Simulation summary

the reaction RhCp(CO)2* → Rh(cyclo[CCHCHCHCH])(CO)2* + H* on Rh(100) was studied in optB88-vdW//rev-vdW-DF2 (remark: this method puts whole depositions too far uphill; an adsorbate's ring lies on the surface, and has nearly left its metal), where its reaction energy (each species adsorbed separately) equals -0.58 eV. OCCH2CC(O)O(ads) → CCH2CC(O)O(ads) + O(ads) on the Ir(100) surface was studied in optB88-vdW//rev-vdW-DF2 (remark: not checked against measurements), where its reaction energy (each species adsorbed separately) equals -0.05 eV.